Calculated properties

* MgAuCu2 in I4/mmm, Pd substituting for Au, 11.1% Pd: DFT-HSE06 mean density of states in a window of roughly ±0.4 eV centred on EF 0.238 states/eV per atom
* IrCo4Ni3 in P3m1, (11-20) surface, 5.1 Å film: MACE-MPA-0 (machine-learned potential) specific surface energy 2.44 J/m2